Calculated properties

At the r²SCAN level, Ti3Ni in Imm2 shows a mean density of states in a window of roughly ±0.4 eV centred on E_F of 1.087 states/eV per atom.
At the optB86b-vdW level, Ta replacing Hf (Ta_{Hf}) in Hf2CrB6 in P-31m (sublattice concentration 1/6) shows a mean density of states in a window of roughly ±0.4 eV centred on E_F of 0.278 states/eV per atom, a spin polarisation near the Fermi level of 27.39 %, a total spin moment per cell of 6.058 Bohr magnetons and a highest spin magnetic moment among all atomic sites of 1.949 Bohr magnetons.
According to PBEsol, La6RuTe5 in C2/m has a mean density of states in a window of roughly ±0.4 eV centred on E_F of 0.706 states/eV per atom.
At the vdW-DF3-opt1 level, S substituting for O (site 2 of 3) in Sr2Cu3O5 in Cmmm (1 in 20) shows a mean density of states in a window of roughly ±0.4 eV centred on E_F of 0.274 states/eV per atom.
At the HISS level, Hf replacing Pd (Hf_{Pd}) in PdAl in P2_13 (sublattice concentration 1/16) shows a mean density of states in a window of roughly ±0.4 eV centred on E_F of 0.172 states/eV per atom.
At the PBEsol level, a neutral La vacancy (next to 6 Te) in La3Te2S in P-3m1 (24-atom cell) shows a mean density of states in a window of roughly ±0.4 eV centred on E_F of 0.527 states/eV per atom.
According to HSE06, Ge replacing Si (Ge_{Si}) (5-fold site) in CaZrFe4Si4 in P4/mmm (sublattice concentration 1/16) has a mean density of states in a window of roughly ±0.4 eV centred on E_F of 0.276 states/eV per atom, a spin polarisation near the Fermi level of -27.97 % and a highest spin magnetic moment among all atomic sites of 1.494 Bohr magnetons.
According to PBEsol, a neutral Cu vacancy (V_{Cu}) in MgSc4Ir2Cu in R-3m (simulation box of 32 atoms) has a mean density of states in a window of roughly ±0.4 eV centred on E_F of 0.694 states/eV per atom.